First-principles data

1. α-cristobalite SiO2(101) surface with 4.9 single silanols/nm², etch step (*O)3Si(NH2) + H2O(g) → (*O)2Si(NH2)(OH) + *OH (H2O breaking the Si-O back bond), 1.63 nm² cell: HSE06-D3(BJ)//r2SCAN+rVV10 with a CCSD(T) cluster correction (remark: r2SCAN+rVV10 missed its lab check on barriers) activation energy from the adsorbed state 1.86 eV
2. InF3(01-12) facet, ligand transfer F* + SnCl4 → Cl* + SnFCl3, which hands Cl to a top In atom (originally bonded to 6 F), 1.17 nm² cell: RPBE//r2SCAN+rVV10 (remark: r2SCAN+rVV10 missed its lab check on barriers; a higher saddle may lie on the way; a lower path may exist; the barrier may be largely the molecule's release from another site; the saddle may be that of another motion) activation energy from the adsorbed state 0.17 eV, transition-state energy vs. reactants at infinite separation 0.49 eV, reverse barrier from the adsorbed products 0.10 eV